At the rev-vdW-DF2 level, the elementary step Ir(CH2CHCH2)(CO)3* → Ir(CO)3* + CH2CHCH2* on Ir(211) at an H precoverage of 5.5 nm⁻² (slab area 1.82 × 10⁻¹⁴ cm² per cell) (remark: the barrier may be far too high, as the path may not begin at the reactant's lowest pose) shows a stretched Ir-C bond length in the TS geometry (bond breaking) of 2.59 Å, a ν_imag of the transition state (magnitude, slab frozen) of 132 cm-1, a net atomic Bader charges summed over the adsorbate in the transition state of -0.38 e and a ΔE_ZPE‡ for the forward reaction of -0.03 eV.
According to r2SCAN, an O atom (bonded to 3 Ga; 2.38 Å from the defect) at interstitial H (charge -1; as H on metal; nearest metals Ga at 1.8 Å, In at 1.9 Å, Ga at 2.5 Å, Ga at 2.9 Å and Ga at 3.1 Å) in amorphous indium-gallium oxide (2:1 In:Ga) (remark: such values missed their lab check; a learned potential made the glass; usually not the lowest form at this charge) has a C_Q (e²qQ/h) of ¹⁷O of 7.04 MHz and an electric-field-gradient (EFG) asymmetry η of 0.21.
According to optB86b-vdW on r2SCAN geometries, Ag on Si's site in Ni2Si (space group Pnma) (remark: not checked against measurements) has a defect formation energy of dissolved Ag, chemical potentials fixed by bulk Ag and bulk Si of 2.29 eV.
According to r2SCAN, C at the Σ13 (510) symmetric tilt grain boundary about [001] in bcc W (preferred interstitial site, areal solute density 1/0.77 nm⁻²) (remark: this method missed its lab check) has an energy of the segregated solute minus that of the solute on an interstitial site in bulk W of -3.12 eV.
At the RPBE on rescaled r2SCAN geometries level, an extra C atom in amorphous Ta4N (in one cell, at the highest saddle of the easiest endless path, with nearby atoms Ta 2.01, Ta 2.02, Ta 2.11, Ta 2.20 Å away, without zero-point energy) (remark: not checked against measurements; a cell of the glass isn't fully settled; the settled glass's own saddles weren't calculated, which makes the barrier unsure; a most stable site has a host atom moved to another place, and a lower one may have been missed; for H in metallic glasses such barriers are mostly above the measured ones; a learned potential made the glass) shows an activation energy of the diffusion coefficient of 2.18 eV.
According to ωB97M-V/C-PCM//B3LYP-D4, H3O⁺-assisted acid hydrolysis of the B–N bond of B(NH2)2–NHB(NH2)2 in water, a cluster representation of boron nitride (3 added explicit waters, c(etchant) = 1 mol/L, along the associative path) (remark: this method missed its lab check) has a ΔG(separated reactants → reactant complex) at 25 °C of -5.2 kJ mol⁻¹, an activation free energy from the separated reactants to the first transition state (B–O bond formation) at 25 °C of 20.6 kJ mol⁻¹, a ΔG for forming the first intermediate, an adduct, from the separate reactants at 25 °C of 4.2 kJ mol⁻¹, a free energy of the hydrogen-transfer transition state TS2 with respect to the isolated reactants at 25 °C of 12.6 kJ mol⁻¹, a Gibbs free energy of the second intermediate (adduct) relative to the separated reactants at 25 °C of -33.3 kJ mol⁻¹ and a G_rel of the 3rd TS (H transfer, T = 25 °C, zero at separated reactants) of -26.9 kJ mol⁻¹.
At the r2SCAN+rVV10//rev-vdW-DF2 level, the reaction Mo((CH3)3CN)2(N(CH3)2)2* → Mo(CH3C(CH2)(CH3)N)((CH3)3CN)(N(CH3)2)2* + H* on Mo(110) precovered with 9.1 CO per nm² (1.75 nm² cell) (remark: the same calculation in rev-vdW-DF2 missed its lab check on clean surfaces' barriers; the barrier may be far too high, as the path may not begin at the reactant's lowest pose) shows a forward activation barrier from the adsorbed reactant of 1.57 eV and a TS energy vs. gas-phase reactant of 0.12 eV.
At the HISS level, interstitial O near the interface of Al2O3 on 4H-SiC(0001) (4.6 Å into the amorphous Al2O3 from interface 2, the C face, (000-1), of 4H-SiC against Al2O3, bonded to 3 Al at charge -2, Fermi level at the VBM of 4H-SiC, against O2 molecules) (remark: one site in one model; not checked against measurements) shows a formation energy (q = -2) of 0.61 eV.
At the HSE06 level, interstitial Ta in α-Al2O3 (space group R-3c) (charge -1, spin 1, about C1 symmetry, nucleus: O with 4 Al at 1.78 to 1.90 Å, part of the defect, 2.94 Å from the atom with the most spin) (remark: this charge is never the stable one; the ground state is unsure) shows a local p-channel spin population (PAW-sphere projection) of 0.030 electrons.
According to PBEsol, vacancies created by randomly removing V atoms in cubic V3Si (space group Pm-3n) (defect concentration 8% on the V sublattice, 6.2 per 100 sites overall, FM starting configuration) has a density ρ of 5.68 g/cc and a (V − V_perfect)/V_perfect at equal number of lattice sites (uncertainty ≥ 0.5 pp) of -2.0 %.
At the r2SCAN level, an O atom (bonded to 2 Ga and 1 Zn; 2.42 Å from the defect) (the higher in shift of 2 such) at interstitial H (charge -1; as a hydroxyl; nearest metals Ga at 2.5 Å, Zn at 2.6 Å, Ga at 2.7 Å, Zn at 2.8 Å and Ga at 3.0 Å) in amorphous gallium-zinc oxide (5:1 Ga:Zn) (remark: not checked against measurements; a learned potential made the glass; metals trap two of the electrons; without the cell's charged background, about 0.2 eV higher per unit of positive charge; with the core hole its sign may differ) shows an initial-state O 1s binding energy relative to the average for oxygen in the defect-free film of -0.21 eV and an O 1s BE shift (initial state only, same atom, defective minus pristine) of -0.25 eV.
According to HSE06-D3(BJ)//r2SCAN+rVV10, the etch step (*O)2Si(OH)2 + H2O(g) → (*O)Si(OH)3 + *OH (H2O breaking the Si-O back bond; once the site has reacted with 1 H2O) on amorphous Si2N2O surface with 1.7 NH2/nm², 3.4 OH/nm² and 3.4 NH/nm² (surface Si with pre-reaction bonds to O of 1.60, 1.63, 1.63 and 1.63 Å, of which the 1.60 Å one breaks, lateral cell area 1.18 nm²) (remark: its edge-sharing tetrahedra may be unusually reactive; one patch of a glass that a learned potential made; one site of one small amorphous model; the surface is metastable, as it has a lower form) has a calculated electronic band gap of the product-adsorbed thin slab, with surface states included of 5.27 eV.